First-principles data

Li in place of Al at the 180° domain wall on (10-10) in wurtzite AlN, the zigzag inversion boundary IDB*, charge -2, one defect per 185 Å² of wall; HSE06 on r²SCAN+rVV10 geometries (remark: not checked against measurements; uncorrected for its images' field, which can attract the wall); binding energy of the defect to the domain wall, positive for attraction: 0.267 eV; magnitude of ΔE between the domains on either side of the wall: 0.000 eV
W on the Hf sublattice at the 180° domain boundary on (100) in polar orthorhombic HfO$_2$ (Pca2_1, No. 29), tetragonal pattern reversed, polar layers in register, charge +2, defect at (0, 0, 0) in the non-polar parent cell, one defect per 51 Å² of wall; HSE06 on r²SCAN+rVV10 geometries (remark: not checked against measurements; uncorrected for its images' field, which can attract the wall); binding energy of the defect to the domain wall, positive for attraction: 0.163 eV; magnitude of ΔE between the domains on either side of the wall: 0.003 eV